Calculated properties

1. amorphous Ga-Zn mixed oxide with a molar Ga-to-Zn ratio of 5:1, O atom (bonded to 2 Ga and 1 Zn; 3.43 Å from the defect) at an O vacancy with one H 2.4 Å away (charge -1; as H on metal; the missing O was bonded to 2 Ga and 1 Zn; the metals nearest to the vacant site are Ga at 1.5 Å, Zn at 1.7 Å, Ga at 2.1 Å, Ga at 2.6 Å and Ga at 2.9 Å): r2SCAN (remark: such values missed their lab check; a learned potential made the glass; metals trap two of the electrons) electric quadrupole coupling constant C_Q of the O-17 nucleus -5.26 MHz, ηQ 0.79
2. amorphous In-Ga-Zn oxide (In:Ga:Zn = 4:1:1), O atom (bonded to 2 In and 1 Zn; 2.57 Å from the defect) at an O vacancy holding one H (charge +1; as H on metal; the missing O was bonded to 3 In; nearest metals In at 2.1 Å, In at 2.2 Å, In at 2.2 Å, In at 3.0 Å and In at 3.5 Å): LAK on r2SCAN geometries (remark: such values missed their lab check; a learned potential made the glass) electric quadrupole coupling constant C_Q of the O-17 nucleus 5.89 MHz